First-principles data

CCSD(T)//PBE0-D3(BJ) gives the gas-phase reaction LuCl3 → LuCl2 + Cl (remark: not checked against measurements) a reaction enthalpy for bond cleavage at 298 K of 496.9 kJ/mol.
r2SCAN-D4//PBE0-D3(BJ) predicts that the gas-phase reaction NbCl4(SMe) → NbCl4 + SMe (remark: not checked against measurements) has a reaction enthalpy for bond cleavage at 298 K of 214.6 kJ/mol.
r2SCAN-D4//PBE0-D3(BJ) predicts that the gas-phase reaction B(iBu)Cl2 → BCl2 + iBu (remark: not checked against measurements) has a reaction enthalpy for bond cleavage at 298 K of 395.9 kJ/mol.
ωB97M-V//PBE0-D3(BJ) predicts that the gas-phase reaction PtBr → Pt + Br (remark: not checked against measurements; spin-orbit coupling is treated only roughly; a ground state's spin is unsure; the program warned about an electronic state) has a reaction enthalpy for bond cleavage at 298 K of 248.9 kJ/mol, a reaction Gibbs energy, Δ$_{r}$G, at T = 298 K and p = 1 bar of 220 kJ/mol, a reaction Gibbs energy, Δ$_{r}$G, at T = 500 K and p = 1 bar of 199 kJ/mol and a reaction Gibbs energy, Δ$_{r}$G, at T = 700 K and p = 1 bar of 179 kJ/mol.